## β-Si3N4(10-10) after N → 3 F substitution at 1.5 sites/nm² on the clean surface, 1.32 nm² supercell
r2SCAN+rVV10 results
remark: a rebuilt layer, which a real surface needn't reach; from a provisional projection
back-bond strength as mean ICOHP before modification, Si–N bonds that stay intact at surface Si bonding to 1 added F: -8.17 eV
post-modification mean ICOHP of surviving back bonds to N at surface Si bonded to 1 added F: -8.58 eV

## AlN(10-10), with one F on each top Al and one H on each top N, after replacing 2.2 N per nm² by 3 F each, 0.93 nm² cell
r2SCAN+rVV10 results
remark: a rebuilt layer, which a real surface needn't reach; from a provisional projection
average ICOHP of the intact Al–N back bonds before surface modification (lifted surface Al bonded to 1 added F): -5.49 eV
mean ICOHP after surface treatment for the intact aluminum–nitrogen back bonds of a lifted surface Al attached to 1 added F: -4.99 eV

## originally bare cubic-phase TaN(100) in which 7.8 N per nm² were replaced by 3 F apiece, 0.77 nm² supercell
r2SCAN+rVV10 results
remark: a rebuilt layer, which a real surface needn't reach; from a provisional projection; r2SCAN+rVV10's magnetism here may be an artefact; the slab may be too thin; the starting surface has a lower form
average ICOHP of the intact Ta–N back bonds before surface modification (lifted surface Ta bonded to 2 added F): -3.19 eV
mean ICOHP after surface treatment for the intact tantalum–nitrogen back bonds of a lifted surface Ta attached to 2 added F: -3.82 eV